Computed values

1. hydroxylated m-ZrO2(-111) at a bridging OH coverage of 4.5 nm⁻², surface Zr atom (bonded to 6 O; 1.3 Å below the adsorbate-free surface's top heavy atom) beside intact adsorbed GaMe3, adsorbed at an areal density of 0.75/nm²: HSE06 ΔSCF on r2SCAN+rVV10 geometries (remark: its lab check passed, but had no case like this; a bond of the surface opens; less sure, as electrons probably drifted into a level that the hole pulls down; less sure for a transition metal in a compound) E_B(Zr 3d5/2) − E_B(substrate Zr 3d5/2) 0.41 eV